First-principles data

With r²SCAN, we obtain for the CaMg5Sn6 (010) surface in C2/m (21.5 Å film) a density of states N(E) averaged over approximately EF ± 0.2 eV of 0.418 states/eV per atom.
Calculations on the Ni3Cu (010) surface in C2/m (3.7 Å film) with HSE (remark: doubtful: the run may have ended in a false, metastable or unconverged electronic or spin state) yield a density of states N(E) averaged over approximately EF ± 0.2 eV of 0.223 states/eV per atom, a degree of spin polarisation around EF of -11.03 % and a largest local magnetic moment (spin contribution) of 1.045 Bohr magnetons.
Calculations on MgYPd in P-62m with GAM yield a density of states N(E) averaged over approximately EF ± 0.2 eV of 0.826 states/eV per atom.
Calculations on the IrPt (100) surface in P4/nmm (9.6 Å film) with vdW-DF3-opt2 yield a density of states N(E) averaged over approximately EF ± 0.2 eV of 1.465 states/eV per atom.
Calculations on Sc5PSe4 in I4/m with HSE yield a density of states N(E) averaged over approximately EF ± 0.2 eV of 0.346 states/eV per atom.
Calculations on the MgIrO4 (001) surface in P21/c (5.0 Å film) with DFT-LDA yield a density of states N(E) averaged over approximately EF ± 0.2 eV of 0.893 states/eV per atom.
With r²SCAN+SOC, we obtain for the LaRuNAs (100) surface in P4/nmm (8.1 Å film) a density of states N(E) averaged over approximately EF ± 0.2 eV of 0.318 states/eV per atom.
With r²SCAN, we obtain for the MgLa2Zn (110) surface in P4/mmm (10.7 Å film) a density of states N(E) averaged over approximately EF ± 0.2 eV of 0.862 states/eV per atom.
Calculations on CaPt2Ga2 in P4/nmm with GGA-PBEsol yield a density of states N(E) averaged over approximately EF ± 0.2 eV of 0.430 states/eV per atom, an isotropic shear modulus μ (Hill approximation) of 32.36 GPa, a modulus of elasticity (Hill average) of 89.06 GPa, an elastic stiffness coefficient c11 of 135.3 GPa, an elastic stiffness coefficient c12 of 105.5 GPa and an elastic stiffness coefficient c13 of 106.8 GPa.
With r²SCAN, we obtain for a film with its surfaces parallel to the (100) planes of SrMg2Ag4 (about 11 Å thick (on the ordered crystal's own axes), with Pd for the outermost Ag) (remark: doubtful) a density of states N(E) averaged over approximately EF ± 0.2 eV of 0.356 states/eV per atom.
Calculations on the (0001) surface of Ba4Zn2In in R-3m (9.3 Å film) with r²SCAN+SOC yield a density of states N(E) averaged over approximately EF ± 0.2 eV of 0.860 states/eV per atom.
Calculations on a film with its surfaces parallel to the (010) planes of La2AgSi (about 9 Å thick (on the ordered crystal's own axes)) with GGA-PBEsol yield a density of states N(E) averaged over approximately EF ± 0.2 eV of 0.978 states/eV per atom.